Formula & Space group & Theory & Remark & Result & experimental value \\
\hline
Er2Ir6B & Fm-3m & DFT (PBEsol) & - & volume 14.8 Å3/atom & - \\
Ge(110) on ferroelectric orthorhombic HfO$_{2}$(110) & - & r2SCAN+rVV10 with HSE06 band edges & - & valence-band offset (Ge minus HfO$_{2}$) 4.24 eV; conduction-band offset (Ge minus HfO$_{2}$) -1.13 eV & the interface of Ge with HfO2: valence band offset = 3 eV (Ge's edge is the higher, MOCVD film, internal photoemission), conduction band offset = 2.2 eV (HfO2's edge is the higher, film, oxide grown by MBE, internal photoemission) \\
TaS$_{2}$(0001)/ZrRu(110) stack, fit 3 & - & r2SCAN+rVV10 & - & separation work 2.52 J/m^2; minimum interfacial distance 2.34 Å; work function difference (TaS$_{2}$ minus ZrRu) 1.81 eV & - \\
RhTe$_{2}$ contact to 1L Sb$_{2}$Te$_{3}$ & - & r2SCAN+rVV10 & - & unrelaxed work of adhesion 0.339 J/m^2; height of the monolayer above the substrate surface 3.31 Å; contact work function 5.06 eV; vacuum level (VL) shift due to the added sheet -0.355 eV & - \\
ZrTe$_{2}$(0001)/CdBr$_{2}$(0001) stack & - & r2SCAN+rVV10 & this method failed a lab check: work of separation & separation work 0.255 J/m^2 & - \\
Pnnm CuSe2(101) on Pm-3m PbTiO3(100) & - & r2SCAN+rVV10 & this method failed a lab check: work of separation & separation work 0.498 J/m^2 & - \\
Ti$_{3}$P & Cmcm & DFT (PBEsol) & - & modulus of rigidity (G) 66 GPa; Young's modulus E 172 GPa & - \\
CuAu(101) coating on HfO$_{2}$(100) (polar orthorhombic hafnia type) & - & r2SCAN+rVV10 & - & interfacial spacing d 2.01 Å & - \\
Cd$_{2}$In$_{3}$Sn$_{3}$O$_{12}$ & R3 & DFT (PBEsol) & - & volume 13.0 Å3/atom & - \\
P63mc GaN(11-20) on P42/nmc HfO2(100) & - & r2SCAN+rVV10 with HSE06 band edges & - & valence-band offset (GaN minus HfO$_{2}$) 1.86 eV; conduction-band offset (GaN minus HfO$_{2}$) -1.25 eV & the interface of GaN with HfO2: valence band offset = 0.3 eV (in size), conduction band offset = 1.5 eV (HfO2's edge is the higher, ALD film, XPS) \\
CoSi$_{2}$(110) contact to 1L WSi$_{2}$N$_{4}$ & - & r2SCAN+rVV10 & - & unrelaxed work of adhesion 0.343 J/m^2; height of the monolayer above the substrate surface 3.47 Å; contact work function 5.06 eV; vacuum level (VL) shift due to the added sheet -0.424 eV & - \\
MgCl$_{2}$(0001)/Sb$_{2}$Te$_{3}$(0001) stack & - & r2SCAN+rVV10 & - & separation work 0.172 J/m^2; minimum interfacial distance 3.72 Å; interface dipole potential step ΔV -0.0367 eV & - \\
amorphous HfSiO4 on GaN & - & r2SCAN meta-GGA & a learned potential made the glass & insulator mass density ρ 5.17 g/cm^3; optical dielectric constant of the insulator 2.93 & - \\
TiAl/In$_{2}$AsP(001) metal-semiconductor junction & - & r2SCAN meta-GGA & - & interface energy 0.134 J/m^2 & - \\
Ni$_{3}$Si(100)/Cu(100) stack, fit 2 & - & r2SCAN+rVV10 & - & separation work 5.00 J/m^2; minimum interfacial distance 2.48 Å; work function difference (Ni$_{3}$Si minus Cu) 0.363 eV & - \\
calcium ferrite-type CaAl2O4 & Pnma & r2SCAN meta-GGA & - & density ρ 4.00 g/cm^3; E$_{compound}$ − E$_{competing}$ phases 32 meV/atom; crystal binding energy relative to isolated atoms 6.24 eV per atom & CaAl2O4 (P21/c): density = 2.98 g/cm³ (printed as relative density) \\
SrF$_{2}$(110)/MgV$_{2}$O$_{6}$(001) stack & - & r2SCAN+rVV10 & - & separation work 0.539 J/m^2; minimum interfacial distance 1.85 Å; interface dipole potential step ΔV -1.64 eV & - \\
Ca2TbMgMn3As3O3 & P4/nmm & r2SCAN meta-GGA & 4f moments left out & site magnetic moment (max.) 3.80 μ_B; μ_0M_s 0.00 T; magnetic energy difference ΔE = E$_{other}$ − E$_{FM}$ (lowest-energy other order) -452 meV per magnetic atom & - \\
LaSi2 on BeTe(001) & - & r2SCAN with HSE06 band edges & this method failed a lab check: a barrier's change between two contacts on one III–V crystal; this method failed a lab check: a barrier's change between two nitrides or other such compounds on Si or Ge & n-type barrier height 1.42 eV; p-type barrier height 0.984 eV & - \\
Ga$_{0.6875}$In$_{0.3125}$As/AlSb$_{0.5625}$As$_{0.4375}$ heterostructure, pseudomorphic on In$_{0.375}$Al$_{0.625}$As(001) & - & HSE06+SOC & - & conduction-band offset (AlSb0.5625As0.4375 minus Ga0.6875In0.3125As) 0.739 eV; valence-band offset (Ga0.6875In0.3125As minus AlSb0.5625As0.4375) -0.0888 eV; calculated band gap E$_{g}$ of Ga0.6875In0.3125As 0.719 eV; calculated band gap E$_{g}$ of AlSb0.5625As0.4375 1.37 eV & - \\
Ta$_{4}$C$_{2}$N & P$\bar{3}$m1 & r2SCAN+rVV10 & - & net spin moment 0.00 μB per atom & - \\
TiNBr/HgI$_{2}$ heterobilayer & - & HSE06 with r2SCAN's spin-orbit shift & - & calculated band gap E$_{g}$ of HgI$_{2}$ 2.56 eV; calculated band gap E$_{g}$ of TiNBr 1.60 eV & - \\
Hf2OsZn & Fm-3m & r2SCAN meta-GGA & - & modulus of rigidity (G) 69 GPa; Young's modulus E 183 GPa & - \\
NaCl(100)/Ba$_{2}$ZrS$_{4}$(001) stack & - & r2SCAN+rVV10 & - & separation work 0.334 J/m^2; minimum interfacial distance 2.81 Å; interface dipole potential step ΔV -0.156 eV & - \\
ZnSe(100)/SrS$_{2}$(112) stack & - & r2SCAN+rVV10 & - & separation work 0.838 J/m^2; minimum interfacial distance 2.28 Å; interface dipole potential step ΔV 1.20 eV & - \\
NaBr(110)/LaYO$_{3}$(100) stack & - & r2SCAN+rVV10 & - & separation work 0.918 J/m^2; minimum interfacial distance 2.19 Å; interface dipole potential step ΔV -0.363 eV & - \\
TiSe$_{2}$(0001)/SrTe(100) stack & - & r2SCAN+rVV10 & this method failed a lab check: work of separation & separation work 0.380 J/m^2 & - \\
Na$_{2}$FeAlO$_{4}$ & P4$_{1}$ & r2SCANh & - & calculated band gap 4.37 eV & - \\
CaF$_{2}$(110) on KLaO$_{2}$(10$\bar{1}$4), fit 2 & - & r2SCAN+rVV10 with HSE06 band edges & - & valence-band offset (CaF$_{2}$ minus KLaO$_{2}$) -3.41 eV; conduction-band offset (CaF$_{2}$ minus KLaO$_{2}$) 0.957 eV & - \\
Ca$_{4}$P$_{2}$O(001) on Si(100), fit 3 & - & r2SCAN+rVV10 with HSE06 band edges & - & valence-band offset (Ca$_{4}$P$_{2}$O minus Si) -0.622 eV; conduction-band offset (Ca$_{4}$P$_{2}$O minus Si) 0.298 eV & - \\
FeNi(001) on top of KNbO$_{3}$(100) & - & r2SCAN+rVV10 with HSE06 band edges & this method failed a lab check: a barrier's change between two metals on one substrate & n-type barrier height 0.0241 eV; p-type barrier height 3.27 eV & - \\
Mg/InP(110) metal-semiconductor junction & - & r2SCAN meta-GGA & - & interface energy -0.480 J/m^2 & - \\